L12 Ir₃V, Pt substitutional on vanadium, substitution level 1/8 by HSE06 → electronic DOS in a window of about ±0.4 eV centered on the Fermi energy 0.444 states/eV per atom